{"compound": "cubic SrTiO3 (Pm-3m) with Cl at 4.17% of the O positions and a dopant density of 2.1 × 10²¹ /cm³", "system": "periodic dopants in charge state q = 0, undoped lattice parameters from r2SCAN, w/o SOC", "method": "TASK on r²SCAN geometries", "remark": "the same calculation in HSE06 missed its lab check; forms that distort the whole host were lower", "optical effective mass of the electrons [m_e]": 0.798, "unscreened plasma energy [eV]": 1.90}
{"compound": "InSb (F-43m) with Sn replacing 3.12% of the In atoms (4.5×10²⁰ cm⁻³)", "system": "neutral dopants in a periodic supercell, lattice constants fixed at the undoped r2SCAN+rVV10 values, without SOC", "method": "r2SCAN", "remark": "the same calculation in HSE06 missed its lab check; the sampled k-points may miss some valleys", "optical effective mass of the electrons [m_e]": 0.178, "unscreened plasma energy [eV]": 1.87}
{"compound": "cubic BN (F-43m) with Sn at 6.25% of the B positions and a dopant density of 5.3 × 10²¹ /cm³", "system": "periodic dopants in charge state q = 0, undoped lattice parameters from r2SCAN, w/o SOC", "method": "r2SCAN", "remark": "the same calculation in HSE06 missed its lab check", "optical effective mass of the electrons [m_e]": 0.589, "unscreened plasma energy [eV]": 3.53}
{"compound": "Mo-doped ZnO (P63mc, 6.25% of Zn sites substituted, 2.6×10²¹ cm⁻³)", "system": "supercell with periodic neutral dopants, lattice constants from r2SCAN for the undoped host, m site, no spin-orbit", "method": "HSE06 on r²SCAN geometries", "remark": "this method missed its lab check; another form is close in energy, and other methods may prefer it", "optical effective mass of the electrons [m_e]": 0.603, "unscreened plasma energy [eV]": 2.46}
{"compound": "chlorine-doped 2H-WS2 (P63/mmc) at a doping level of 7.7×10²⁰ atoms/cm³ (2.08% S-site substitution)", "system": "bulk layered crystal, periodic neutral dopants, undoped r2SCAN+rVV10 lattice, site symmetry 3m, no SOC", "method": "r²SCAN on r²SCAN+rVV10 geometries", "remark": "the same calculation in HSE06 missed its lab check; another form is close in energy, and other methods may prefer it; the band is ill-defined at some k-points; the sampled k-points may miss some valleys", "optical effective mass of the electrons [m_e]": 0.636, "unscreened plasma energy [eV]": 1.29}
{"compound": "MgZnO2 (Pmc2₁) with Si replacing 3.12% of the Mg atoms, a dopant density of 6.6×10²⁰ cm⁻³", "system": "neutral dopants arranged periodically in an ordered alloy, fixed undoped r2SCAN cell, without spin-orbit interaction", "method": "LAK on r²SCAN geometries", "remark": "the same calculation in HSE06 missed its lab check", "optical effective mass of the electrons [m_e]": 0.505, "unscreened plasma energy [eV]": 1.90}
{"compound": "diamond (Fd-3m) with Sb on 0.781% of the C sites (1.4×10²¹ cm⁻³)", "system": "periodic array of neutral dopants, at the undoped r2SCAN lattice, no spin-orbit coupling", "method": "HSE06 on r²SCAN geometries", "remark": "this method missed its lab check; the mass is rough, as the band is strongly mixed", "optical effective mass of the electrons [m_e]": 0.421, "unscreened plasma energy [eV]": 2.13}